Calculated properties

At the a photodiode's simulation (drift-diffusion, with HSE06's gap and AMSET on r2SCAN's bands) level, YAlS<sub>3</sub> [Pnma] (wavelength: 193, thickness: 2000, diameter: 50, bias: 3, gap: HSE06, bands: semilocal) shows a photodiode quantum efficiency (QE) at 193 nm of 100 %. At the PBEsol, with the gap widened to HSE06's level, ZnGa<sub>2</sub>GeN<sub>4</sub> [I-42m] shows a high-frequency dielectric constant with the band gap corrected to the HSE06 value of 5.3 and a total (electronic + ionic) dielectric constant with the gap shifted to that of HSE06 of 10.0. At the DFT-r2SCAN level, the (001) face of HfTiN<sub>2</sub> [P4/mmm] shows a surface energy σ of 1.63 J/m^2. At the DFT-r2SCAN level, BeSiP<sub>2</sub> [I-42d] shows a cell volume per atom of 16.7 Å^3/atom.